Task: estimate the PBE0 result for the point defect Ga(Zn) (site 6 of 6) in CdZn₃S₂Te₂ (#8) (sublattice concentration 1/12).
Answer: calculated HOMO-LUMO energy gap ΔEHL 0.000 eV

Q: What does M06-SX give for vanadium on the Mo site (site 2 of 3) in WMo₃S₂Se₆ (#6) (sublattice concentration 1/6)?
A: The calculated HOMO-LUMO energy gap ΔEHL is 0.000 eV.

Q: What does vdW-DF3-opt2 give for MgHg₃ZnTe₅ (#8)?
A: The calculated HOMO-LUMO energy gap ΔEHL is 0.000 eV.

Task: estimate the GGA-PBEsol result for the point defect Pᵢ (q = 0) in TaNbP₂ (#7) (32 atoms per supercell).
Answer: calculated HOMO-LUMO energy gap ΔEHL 0.000 eV